Formula; Symmetry; System; Theory; Remark; Result
Rb3Sb7; P63mc; -; HSE06; -; theoretical minimum direct band gap 1.85 eV
Sc2FeSi2; C2/m; -; r2SCAN; -; theoretical electronic band gap 0.0 eV
CsSnAs; P6_3mc; -; optB86b-vdW; -; ΔEf -0.4 eV atom⁻¹
K2CuFeF6; Fm-3m; -; r2SCAN+U; -; ΔEf -2.6 eV atom⁻¹
CsKAs2O6; P2_1; -; r2SCAN; -; theoretical electronic band gap 4.3 eV
LaNi2Ru3; P6/mmm; -; PBEsol; -; mean atomic volume 16 Å3/atom
LiScCrF6; P2/c; -; r2SCAN+rVV10; -; "ρ_calc 3.55 g/cm³; cohesive energy Ec 5.16 eV atom⁻¹"
RaSrLaI7; C2/m; -; HSE06; -; theoretical minimum direct band gap 3.41 eV
MnFeP; P6_3mc; -; r2SCAN; -; ΔEf -0.3 eV atom⁻¹
BaCu2SnS4; Ama2; -; r2SCAN+rVV10; -; ΔEf -1.0 eV atom⁻¹
CsNdTe2; R-3m; -; PBE; 4f moments left out; total magnetic moment per atom 0.0 μ_B/atom
Na2CuFeO4; P4_2/m; -; r2SCAN+U; -; "highest magnetic moment on any atom 3.66 μB; saturation magnetization 0.00 T; energy of the lowest non-ferromagnetic order relative to the ferromagnetic state -33 meV per magnetic atom"
FePdF5; C2; -; r2SCAN+U; -; mean atomic volume 13 Å3/atom
Sr2BiFeO6; Fm-3m; -; r2SCAN+U; -; mean atomic volume 13 Å3/atom
Ra2PbFeO6; P4mm; -; r2SCAN; -; "highest magnetic moment on any atom 2.74 μB; saturation magnetization 0.00 T; unsigned degree of spin polarisation at EF 0.0 %; energy of the lowest non-ferromagnetic order relative to the ferromagnetic state -49 meV per magnetic atom"
La2ScO4; Cmce; -; PBE; -; "ρ_calc 6.11 g/cm³; decomposition energy ΔEd (compound minus competing phases) 133 meV per atom; cohesive energy Ec 6.77 eV atom⁻¹; DOS at the Fermi level 0.45 per eV per atom"
NaLuMgSe3; R3m; -; a fit to the RPA's screening (on r2SCAN's bands); -; inverse screening radius 1.19 Å⁻¹
FeOF; Pbca; -; r2SCAN+U; -; theoretical minimum direct band gap 2.80 eV
YZr3Si4; Pmma; compare: mixture; PBE; -; "volume per atom (PBE) 18.61 Å3/atom; energy of formation calculated with the PBE functional -0.894 eV atom⁻¹"
LiMnSbO4; Imma; -; r2SCAN+U; -; mean atomic volume 12 Å3/atom
Ag2S4O13; C2; start: r²SCAN; GW (G0W0@r2SCAN); -; theoretical electronic band gap 6.4 eV
CaLu2HfO6; R3; -; HSE06; -; mean atomic volume 13 Å3/atom
InI; Pm-3m; -; r2SCAN+rVV10; -; total magnetic moment per atom 0.0 μ_B/atom
Ce3ZrO8; P4/mmm; -; r2SCAN; -; "rigidity modulus 83 GPa; Young's modulus of elasticity 219 GPa"